First-principles data

Crystal, Symmetry, System, Method, Direction-averaged surface stress (tensile positive) [N/m]
SnSrBa(100) slab, Pnma, "outermost layer Ba, subsurface Sr", r2SCAN, 0.8
Y4C7, P21/c, "(001) surface, ending in Y over Y", r2SCAN, -0.9
Al12CoMn(010) slab, Amm2, "outermost layer 4 Al, subsurface MnCoAl4", r2SCAN, 1.4
Ru2TiSc(100) slab, Fm-3m, "outermost layer half a layer of Ru, subsurface ScTi", r2SCAN, 1.6